crystal	symmetry	system	functional	remark	result
NiRuY2	P4/mmm, #123	Lu_Y center, substituted fraction x = 1/16	N12	-	density of electronic states g(E) within roughly 0.4 eV on either side of the Fermi level 0.476 states/eV per atom
Ni3Ti-type Pd3Ti	-	Sn_Ti center (site 2 of 2), substituted fraction x = 1/12	PBEsol	-	density of electronic states g(E) within roughly 0.4 eV on either side of the Fermi level 0.405 states/eV per atom
Ti2Hf3Se10	P-3m1, #164	-	EV93	-	theoretical ε(lowest unoccupied) − ε(highest occupied) 0.107 eV
Pb3O4	Pbam, #55	Br_O center (3-fold site), substituted fraction x = 1/16	LDA	doubtful: it includes the strain energy of another functional's geometry	ΔE_sub 2.44 eV
In2Rb2As2O	C2/m, #12	-	PBEsol	-	cell volume per atom 27.1 Å³/atom
CrPSe4	P-1, #2	Li_i× center, 36-atom cell, chemical potentials of the pure elements	MACE-MPA-0 (machine-learned potential)	doubtful: it includes the strain energy of another functional's geometry	defect formation energy -1.43 eV
AgInSe2	Pna21	(100) surface, 7.3 Å film	r2SCAN	-	VBM depth below vacuum 5.99 eV
Ge2Bi2Se5	P-3m1	sheet, 2 layers	r²SCAN+rVV10	-	CBM depth below vacuum 4.80 eV
Bi2MnMgS4Cl2	C2/m, #12	(010) facet, t_film = 5.7 Å	HSE06	not the ground state	theoretical band gap 1.66 eV
Hg2CdSe2Te	Cmc21, #36	(100) facet, t_film = 19.8 Å	HSE06	-	theoretical min. direct gap 1.055 eV
Zn2Cd3Se3Te2	P1, #1	Mg_Zn center (next to 3 Se and 1 Te), substituted fraction x = 1/6	r2SCAN	-	lattice constant a 4.336 Å; b-axis lattice constant 6.122 Å; lattice constant c 11.50 Å; mean dopant–neighbour distance over the 4 closest atoms 2.648 Å; volume change per atom 1.005 %
double perovskite TaAlCa2O6	-	(010) facet, t_film = 10.8 Å	PBEsol	-	CBM depth below vacuum 2.49 eV
K2TeBr4I2	C2/m, #12	(001) facet, t_film = 19.3 Å	vdW-DF-cx	-	CBM depth below vacuum 3.91 eV
AcCuF6	R-3m	(11-20) surface, 10.7 Å film	HSE06	-	largest atomic spin magnetic moment 1.221 Bohr magnetons
MnSb4Se7	C2/m, #12	-	PBEsol	not the ground state	lattice constant a 13.09 Å; b-axis lattice constant 3.980 Å; lattice constant c 12.07 Å
Cd2SnGeAs4	I-4	(100) surface, 6.0 Å film	r2SCAN	-	theoretical band gap 0.97 eV
BiIn2O5	C2/c, #15	(100) facet, t_film = 10.3 Å	PBEsol+D3(BJ)	doubtful: it includes the strain energy of another functional's geometry	specific surface energy 1.49 J m⁻²
CoRh2Ru	P4/mmm, #123	(110) facet, t_film = 3.7 Å	HISS	doubtful: the run may have ended in a false, metastable or unconverged electronic or spin state	WF 4.55 eV
Pd7Fe2	Fmmm, #69	(001) facet, t_film = 11.6 Å	optPBE-vdW	doubtful: it includes the strain energy of another functional's geometry	specific surface energy 1.78 J m⁻²
Au4Pd3Sc2	C2/m, #12	-	MGGAC	-	density of electronic states g(E) within roughly 0.2 eV on either side of the Fermi level 0.485 states/eV per atom
Sn8Pd7	P2/m, #10	-	r2SCAN	-	lattice constant a 5.565 Å; b-axis lattice constant 4.249 Å; lattice constant c 13.02 Å; crystal density 9.340 g/cm3; average nearest-neighbour interatomic distance 2.721 Å; conventional unit cell angle β 101.9 degrees
In4GeS3	Pmmn, #59	Sn_Ge center, substituted fraction x = 1/4	r2SCAN	-	lattice constant a 5.642 Å; b-axis lattice constant 8.739 Å; lattice constant c 8.620 Å; mean dopant–neighbour distance over the 5 closest atoms 2.855 Å; volume change per atom 1.411 %
VRb2Cl5Br	I4mm, #107	-	HSE06	-	largest atomic spin magnetic moment 1.044 Bohr magnetons
CuRhCa3	Pmmn, #59	(001) facet, t_film = 6.5 Å	PBEsol	-	specific surface energy 0.60 J m⁻²